{"compound": "a-InGaZnO₄ cooled at a rate of 3 × 10¹² K/s", "system": "Zn atom (bonded to 4 O at 1.96 to 2.00 Å), no defects, quench #1", "method": "HSE06 on r²SCAN geometries", "remark": "such values missed their lab check; a learned potential made the glass", "quadrupole coupling C_Q of ⁶⁷Zn [MHz]": 16.9}
{"compound": "a 5-atom Ni cluster on bare TiN(111), ending in Ti", "system": "lowest form found, unreacted with the surface", "method": "DFT-PBEsol", "remark": "the same calculation in r2SCAN+rVV10 missed its lab check; includes a change of the slab's own moment; the slab's magnetism may be an artefact", "energy per atom relative to the bulk metal [eV]": -0.06, "binding energy per atom against free atoms (positive if bound) [eV]": 5.52, "energy to split into adsorbed clusters of 3 and 2 atoms [eV]": 0.66}
{"compound": "MnP-type nickel monosilicide", "system": "diffusion of the Ag_Ni-V_Ni complex, path: the lowest for long-range travel", "method": "DFT-PBEsol", "remark": "a rival form or path lies close; not checked against measurements", "migration barrier at a hydrostatic volume change of -1.5% [eV]": 2.703, "migration barrier at a hydrostatic volume change of +1.5% [eV]": 2.533, "migration barrier at +2% biaxial strain in the (001) plane [eV]": 2.486, "migration barrier at -1% strain under uniaxial stress along [100] [eV]": 2.603, "migration barrier at +1% strain under uniaxial stress along [100] [eV]": 2.621}
{"compound": "corundum (aluminum oxide)", "system": "Ru-on-Al substitution, net spin moment: 1 μB for charge -4, 0 μB for charge -5", "method": "HISS", "remark": "one charge is never the lowest (negative U); an unsure charge correction; such values missed their lab check", "emission width at 0 K (hole capture at charge -5) [eV]": 0.69}
{"compound": "hydroxylated (-111) surface of monoclinic ZrO₂ with 4.5 bridging OH groups per nm²", "system": "surface O atom (bonded to Zr, and to Zr of the adsorbate; 0.3 Å above the adsorbate-free surface's top heavy atom) beside the adsorbed product of the step (O)2Zr(C5H5)(NMe2)* + H2O → (O)2Zr(C5H5)(OH)* + HNMe2 (earlier: ZrCp(NMe2)3 binds at O-H and loses NMe2 as HNMe2, then the grafted group loses NMe2 as HNMe2 to another O-H), coverage = 0.75/nm2", "method": "PBEsol ΔSCF on r²SCAN+rVV10 geometries", "remark": "its lab check passed, but had no case like this; the product may have lower forms", "core-level O 1s binding energy (from the vacuum level of the adsorbate-free surface, calibrated to one measured line) [eV]": 534.19, "core-level O 1s binding-energy shift (relative to the substrate's own line) [eV]": -0.64}
{"compound": "amorphous phase of In-Ga-Zn-O with 2:1:3 cation stoichiometry", "system": "O atom (bonded to 1 In and 3 Zn; 3.18 Å from the defect) at an O vacancy (charge 0; the missing O was bonded to 1 In, 1 Ga and 2 Zn; nearest metals Ga at 1.7 Å, In at 1.9 Å, Zn at 2.0 Å, Zn at 2.6 Å and Ga at 2.8 Å)", "method": "DFT (r2SCAN)", "remark": "such values missed their lab check; a learned potential made the glass; it may ionize in a larger cell", "quadrupole coupling C_Q of ¹⁷O [MHz]": 2.87, "field-gradient asymmetry η": 0.42}
{"compound": "the reaction MoO2I* → MoOI* + O* on Si-terminated Mo3Si(110)", "method": "rev-vdW-DF2", "remark": "this method puts whole depositions too far uphill", "reaction energy (each species adsorbed separately) [eV]": 0.22}
{"compound": "isolated neutral P–Ge atom pair", "system": "b = 0 trajectory on the lowest electronic state found, as a function of relative translational energy", "method": "scalar-relativistic r²SCAN", "remark": "not checked against measurements", "distance of closest approach (at 1 eV) [Å]": 1.609, "distance of closest approach (at 3 eV) [Å]": 1.545, "distance of closest approach (at 10 eV) [Å]": 1.405, "distance of closest approach (at 30 eV) [Å]": 1.202, "distance of closest approach (at 100 eV) [Å]": 0.927, "distance of closest approach (at 300 eV) [Å]": 0.702}
{"compound": "the reaction CH3NCH2* → CH3NCH* + H* on Hf/N-terminated HfN(100)", "method": "r²SCAN+rVV10//rev-vdW-DF2", "remark": "not checked against measurements; the program warned about an electronic state", "reaction energy (each species adsorbed separately) [eV]": 0.14}
{"compound": "initially unpassivated aluminum (110) surface with oxygen adsorbed to an areal density of 8.9 atoms/nm²", "system": "reaction 1/2 O2(g) → O(surface), surface area of 0.90 nm² per cell", "method": "rev-vdW-DF2//r²SCAN+rVV10", "remark": "r2SCAN+rVV10 missed its lab check; a rebuilt layer, which a real surface needn't reach", "mean reaction energy (from zero up to this coverage) [eV]": -4.65, "mean reaction energy (from 6.7 per nm² up to this coverage) [eV]": -4.78}
{"compound": "single interstitial Ni atom in a-CaMgSi₂O₆", "system": "q = +1 e, averaged over the simulation cells", "method": "DFT (r2SCAN)", "remark": "a learned potential made the glass", "Bader charge of Ni (at the start of migration) [e]": 0.72, "net spin moment (at the start of migration) [μB]": 1, "distance from Ni to its nearest atom (at the start of migration) [Å]": 2.00, "strain energy of the glass (at the start of migration) [eV]": 1.25}
{"compound": "gas-phase dissociation Me2S⁺ → CH3SCH2 + H⁺", "system": "parent molecule: dimethyl sulfide", "method": "ωB97M-V//ωB97X-D3(BJ)", "remark": "not checked against measurements", "dissociation energy at 0 K [eV]": 8.83}
{"compound": "MoO₂Cl₂ adsorbate on a clean AlN(10-10) substrate", "system": "coverage 1.08 per nm², reacted: split into MoO2Cl (on Al and N) and Cl (on Al), 1 Mo-Cl bond opened", "method": "ωB97M-V//r²SCAN+rVV10", "remark": "not checked against measurements; other products may be lower", "reactive adsorption energy from the gas (negative if exothermic) [eV]": -4.84}
{"compound": "gas-phase dissociative ionization e⁻ + Hf(NEtMe)3 → Hf(NEtMe)2 + NEtMe⁺ (rearranged) + 2 e⁻", "method": "ωB97M-V//ωB97X-D3(BJ)", "remark": "not checked against measurements", "thermochemical threshold energy at 0 K [eV]": 8.96}
{"compound": "LaNiC2", "space_group": "Amm2", "system": "r2SCAN structure, axes a < b < c", "method": "hybrid DFT (HSE06)", "ballistic conductance per area (across the (001) plane) [×10¹⁵ S/m²]": 0.270, "ballistic conductance per area (across the (100) plane) [×10¹⁵ S/m²]": 0.547, "ballistic conductance per area (across the (010) plane) [×10¹⁵ S/m²]": 0.385, "ballistic conductance per area (across the (110) plane) [×10¹⁵ S/m²]": 0.481, "ballistic conductance per area (across the (101) plane) [×10¹⁵ S/m²]": 0.489, "ballistic conductance per area (across the (011) plane) [×10¹⁵ S/m²]": 0.343}
{"compound": "Cl-atom loss on electron ionization of gaseous VCl₃(NCO) (products: VCl₂(NCO)⁺ + Cl + 2 e⁻)", "method": "PBE0-D3(BJ)//ωB97X-D3(BJ)", "remark": "not checked against measurements", "thermochemical threshold energy at 0 K [eV]": 12.07}